Simulation summary

| Formula | System | Functional | Remark | Result |
|---|---|---|---|---|
| Ga at the Al site near the Al0.25Ga0.75N(0001) interface with Al2O3 on top | 1.7 Å into the amorphous Al2O3 from interface 1, the Ga face, (0001), of Al0.25Ga0.75N against Al2O3, at a site bonded to 5 O, Fermi level at the VBM of Al0.25Ga0.75N, against α-Ga and fcc Al | DFT (r2SCAN) | one site in one model; not checked against measurements | formation energy (charge 0) 2.76 eV |
| F-for-O substitution in amorphous In-Zn oxide with 1 In to every 5 Zn | O site with original O–Zn bond lengths of 1.96, 1.99, 2.01 and 2.09 Å, EF at the CBM, referenced to ½F2 and ½O2 | DFT (r2SCAN) | a learned potential made the glass; not checked against measurements; one site in one model; includes a lasting rearrangement of the glass | formation energy (charge +1) -2.05 eV |
| interstitial H near the interface of Si3N4 with Al0.25Ga0.75N of either polarity | 2.0 Å into the amorphous Si3N4 from interface 2, the N face, (000-1), of Al0.25Ga0.75N against Si3N4, bonded to 1 N at charge +1, bonded to 1 N at charge -1, Fermi level at the VBM of Al0.25Ga0.75N, against H2 molecules | HISS | one site in one model; the defect moves or rebonds away from this site; not checked against measurements | formation energy (charge +1) -3.83 eV |
| P-for-Si substitution in the near-interface region of SiO2 on polar-oriented 4H-SiC | 1.4 Å into the 4H-SiC from interface 2, the C face, (000-1), of 4H-SiC against SiO2, at a site bonded to 4 C, Fermi level at the VBM of 4H-SiC, against black P and Si | HISS | one site in one model; not checked against measurements | formation energy (charge +1) -1.10 eV; formation energy (charge -1) 7.67 eV |
| CH3CHCH on Ir(100) | - | optB88-vdW//rev-vdW-DF2 | the same calculation in rev-vdW-DF2 missed its lab check; some starts fell apart, so it may be short-lived | formation energy (against CH4(g) and H2(g)) 1.58 eV |
| atomic Si adsorbed on Si-terminated IrSi(011) (axes b < a < c) precovered with 12.7 Si per nm² | supercell area of 1.57 nm² | r2SCAN+rVV10//rev-vdW-DF2 | the same calculation in rev-vdW-DF2 missed its lab check on clean surfaces; the surface itself rearranges | formation energy (against SiH4(g) and H2(g)) -0.37 eV; change in adsorption energy from the clean surface (positive if weaker) 0.30 eV |
| TiO(CH3CH(CH3)O) on TiN(100) terminated by both N and Ti | - | optB88-vdW//rev-vdW-DF2 | the same calculation in rev-vdW-DF2 missed its lab check | formation energy (against Ti(s), CH4(g), H2O(g) and H2(g)) -1.67 eV |
| RhCl2 on the Al/Rh-terminated (110) surface of RhAl at an initial CH coverage of 7.9 nm⁻² | supercell area of 1.01 nm² | rev-vdW-DF2 | this method missed its lab check on clean surfaces; the surface itself rearranges; the search may have missed a lower arrangement of the layer | formation energy (against Rh(s), HCl(g) and H2(g)) -2.87 eV; change in adsorption energy from the clean surface (positive if weaker) -1.23 eV |
| an interstitial O2 molecule in amorphous In-Ga-Zn oxide (In:Ga:Zn = 1:1:2) | at a site beside a void where it rests at charge 0 as a triplet O2 molecule, with O bonded to no metal, and O bonded to no metal, Fermi level at the conduction band minimum, against O2 gas | HSE06 (relaxed in HSE06) | a learned potential made the glass; not checked against measurements, and a related check on crystals missed; without dispersion; one site in one model | formation energy (charge 0) 1.15 eV |
| Ge on Ga's site near the interface of amorphous HfO2 on amorphous InGa3Zn2O8 | 0.6 Å into the amorphous InGa3Zn2O8 from interface 2, at a site bonded to 4 O, Fermi level at the VBM of amorphous InGa3Zn2O8, against Ge and α-Ga | HISS | one site in one model; includes a wider rearrangement of the stack; not converged with the cell's size; a hybrid's energy for a metal is a doubtful reference; not checked against measurements | formation energy (charge +1) -2.17 eV |
| OH on (CH3)3CN-precovered Mo(321) (3.0 (CH3)3CN/nm²) | supercell area of 1.67 nm² | optB88-vdW//rev-vdW-DF2 | the same calculation in rev-vdW-DF2 missed its lab check on clean surfaces; the layer has a lower arrangement that the search missed; the search may have missed a lower arrangement of the layer | formation energy (against H2O(g) and H2(g)) -1.71 eV |
| platinum complex Pt(cyclo-C(CH2)CHCHCHCH)(CH3)3 adsorbed on the (111) face of Pt | - | r2SCAN+rVV10//rev-vdW-DF2 | the same calculation in rev-vdW-DF2 missed its lab check; an adsorbate's ring lies on the surface, and has nearly left its metal | formation energy (against Pt(s), CH4(g) and H2(g)) 7.86 eV |
| V_O near the a-La2O3/a-SiO2 interface | mixed La/Si coordination (3 La, 1 Si), 0.8 Å inside a-La2O3 from interface 2, EF at the top of the a-La2O3 valence band, μ set by molecular O2 | DFT (r2SCAN) | one site in one model; the defect moves or rebonds away from this site; not converged with the cell's size; not checked against measurements | formation energy (charge +1) 4.34 eV |
| O-site vacancy in 2:1 In:Al amorphous oxide (cation atomic ratio) | mean over sites, Fermi level at the conduction band minimum, against ½O2 | HISS | a learned potential made the glass; not checked against measurements | formation energy (charge +2) 4.13 eV |
| interstitial O near the interface of amorphous ZrO2 on amorphous Al2O3 | 2.7 Å into the amorphous Al2O3 from interface 1, bonded to 1 Al + 1 O at charge +2, bonded to 2 Al + 1 Zr at charge -2, Fermi level at the VBM of amorphous ZrO2, against O2 molecules | DFT (r2SCAN) | one site in one model; not checked against measurements | formation energy (charge +2) 0.13 eV; formation energy (charge +1) 0.82 eV; formation energy (charge 0) 1.21 eV |
| O-site vacancy in 1:1 In:Sn amorphous oxide (cation atomic ratio) | mean over sites, Fermi level at the conduction band minimum, against ½O2 | DD-PBE0 | a learned potential made the glass; not checked against measurements; some of its traps are shallow in r2SCAN, and may ionise in a larger cell | formation energy (charge 0) 3.01 eV |
| CHNHC adsorbed on Co/Si-terminated CoSi2(110) | - | rev-vdW-DF2 | this method missed its lab check | formation energy (against CH4(g), NH3(g) and H2(g)) 2.98 eV |
| substitutional nitrogen (N_O) near the interface in an amorphous HfO2-on-SiO2 stack, both layers amorphous | 1.3 Å into the amorphous HfO2 from interface 1, at a site bonded to 3 Hf, Fermi level at the VBM of amorphous HfO2, against N2 molecules and O2 molecules | hybrid DFT (HSE06) | one site in one model; includes a wider rearrangement of the stack; an unsure charge correction; not checked against measurements | formation energy (charge +3) -0.49 eV |
| silicon vacancy close to the interface between an Al2O3 overlayer and 4H-SiC(0001) | 0.8 Å into the 4H-SiC from interface 1, the Si face, (0001), of 4H-SiC against Al2O3, at a site bonded to 3 C + 1 O, Fermi level at the VBM of 4H-SiC, against Si | HISS | one site in one model; the defect moves or rebonds away from this site; not converged with the cell's size; not checked against measurements | formation energy (charge -3) 13.75 eV; formation energy (charge -4) 15.29 eV |
| H interstitial (H_i) near the interface, o-Hf0.5Zr0.5O2(100) on a-Al2O3 | 6.5 Å into the orthorhombic Hf0.5Zr0.5O2 from interface 1, bonded to 1 O at charge +1, bonded to 1 Hf + 1 Zr at charge -1, Fermi level at the VBM of orthorhombic Hf0.5Zr0.5O2, against H2 molecules | HISS | one site in one model; its depth differs with its charge; not checked against measurements | formation energy (charge +1) -3.43 eV; formation energy (charge -1) 5.92 eV |
| Mo(N(CH3)2)2 adsorbed on Mo/Si-terminated tetragonal MoSi2(110) | - | optB88-vdW//rev-vdW-DF2 | the same calculation in rev-vdW-DF2 missed its lab check | formation energy (against Mo(s), CH4(g), NH3(g) and H2(g)) 2.27 eV |
| SiH3SiHSiH3 adsorbed on Si-terminated PtSi(011) (axes b < a < c) precovered with 15.8 Si per nm² | 1.58 nm² cell | RPBE//rev-vdW-DF2 | the same calculation in rev-vdW-DF2 missed its lab check on clean surfaces; the surface itself rearranges; the layer rearranges into a lower form than its reference; the search may have missed a lower arrangement of the layer | formation energy (against SiH4(g) and H2(g)) -0.23 eV; change in adsorption energy from the clean surface (positive if weaker) 0.13 eV |
| amorphous indium antimony oxide (In:Sb = 5:1 in atomic ratio) with interstitial hydrogen | mean over sites, Fermi level at the conduction band minimum, against ½H2 | DFT (r2SCAN) | a learned potential made the glass; not checked against measurements; some of its traps are shallow in r2SCAN, and may ionise in a larger cell | formation energy (charge -1) 0.64 eV |
| V_Si near the fully strained Si0.5Ge0.5/Si(001) heterointerface | 2.0 Å into the Si from interface 1, at a site bonded to 4 Si, Fermi level at the VBM of Si0.5Ge0.5, against Si | hybrid DFT (HSE06) | one site in one model; a nearby site is lower; a lower state of another sort isn't counted; not checked against measurements | formation energy (charge +2) 4.86 eV; formation energy (charge +1) 4.45 eV; formation energy (charge 0) 4.02 eV; formation energy (charge -1) 4.29 eV |